Q: What does DFT-r2SCAN give for monoclinic LiCd4F10 [C2/m, monoclinic]?
A: The volume per atom is 12.4 Å³/atom.

Q: What does DFT-r2SCAN give for hexagonal GdPdSb [P6_3mc, hexagonal]?
A: The Bader volume averaged over Gd sites is 17.9 Å³, the Bader volume averaged over Pd sites is 22.4 Å³ and the Bader volume averaged over Sb sites is 28.3 Å³.

Task: estimate the r2SCAN+U result for Rb2PuHCl6 [P-1].
Answer: onset of opposite-spin states below the top of the valence band 1.55 eV and onset of opposite-spin states above the bottom of the conduction band 1.65 eV

Task: estimate the DFT-r2SCAN result for monoclinic dysprosia.
Answer: electron effective mass along a direction 35° from [001] 0.79 m0, electron mass parallel to the b-axis 1.3 m0 and electron effective mass at 35° from the normal to the bc plane 1.5 m0

Task: estimate the r2SCAN+U result for Li4Cr3VO8 [P2/m].
Answer: hull distance 5 meV/atom and D_calc 4.28 g/cm³

Q: What does DFT-r2SCAN give for rhombohedral LaCu2Si [R-3m, rhombohedral]?
A: The resistivity–mean free path product along the worst axis is 20.6 ×10⁻¹⁶ Ω m².

Task: estimate the r2SCAN+U result for BaMnFeF7 [P21/c].
Answer: on-site magnetic moment m_Mn 4.20 Bohr magnetons and on-site magnetic moment m_Fe -4.04 Bohr magnetons

Task: estimate the DFT-r2SCAN result for orthorhombic ThVB4 [Cmmm, orthorhombic].
Answer: average net Bader charge per Th atom 1.87 e, average net Bader charge per V atom 1.02 e and average net Bader charge per B atom -0.72 e

Q: What does DFT-r2SCAN give for tetragonal YGaAl2 [P4/mmm, tetragonal]?
A: The minimum Al–Al interatomic distance is 2.99 Å and the Y–Ga nearest-neighbor distance is 2.99 Å.

Task: estimate the DFT-r2SCAN result for monoclinic Y2Mn4Co3C3 [C2/c, monoclinic].
Answer: volume per atom 12.5 Å³/atom

Task: estimate the DFT-r2SCAN result for BaGdCuO2(BO3) [P4bm].
Answer: density of states effective mass for electrons 1.8 m0, effective density of states at the conduction band edge at 300 K 6.1e+19 per cm³, energy separation to the next conduction band of the same spin 2.85 eV, mh 0.58 m0, valence-band density-of-states effective mass 2.2 m0 and hole effective density of states (Nv) at 300 K 8.2e+19 per cm³

Task: estimate the DFT-r2SCAN result for orthorhombic CsAlGeO4 [Imm2, orthorhombic].
Answer: hull distance 21 meV/atom, energy of cohesion 5.25 eV/atom and D_calc 4.08 g/cm³

Task: estimate the DFT-r2SCAN result for CaRhGe3 [I4mm].
Answer: C11 135 GPa, C12 61.3 GPa, C13 74.9 GPa, C33 152 GPa, C44 31.2 GPa and C66 32.3 GPa

Task: estimate the DFT-r2SCAN result for Ba2Sr8Pd [P-1].
Answer: volume per atom 54.2 Å³/atom

Q: What does DFT-r2SCAN give for hexagonal CaAu2 [P6/mmm, hexagonal]?
A: The Bader volume averaged over Ca sites is 13.7 Å³ and the Bader volume averaged over Au sites is 27.0 Å³.

Task: estimate the DFT-r2SCAN result for Ba2Au4GeSi3 [P-4m2].
Answer: reflectivity for light of wavelength 450 nm 44 %, reflectivity for light of wavelength 550 nm 50 %, reflectivity for light of wavelength 633 nm 54 % and reflectivity for light of wavelength 650 nm 56 %